DFT results

| formula | case | functional | e²Qq/h of ³³S [MHz] | EFG asymmetry parameter η | Voronoi spin population of the atom [electrons] | spin-up minus spin-down s occupation in the atom's PAW sphere [electrons] | p-orbital spin population in the atom's PAW sphere [electrons] | d-orbital spin population in the atom's PAW sphere [electrons] |
|---|---|---|---|---|---|---|---|---|
| 4H-SiC | S at the C position next to S at the C position, 4H polytype, charge +1, spin 1/2, on the hexagonal site of C and the quasi-cubic site of C, about Cs symmetry, nucleus: S with 4 Si at 2.12 to 2.29 Å, part of the defect, 2.29 Å from the atom with the most spin | DFT-HSE06 | 4.04 | 0.06 | 0.019 | 0.008 | 0.005 | 0.002 |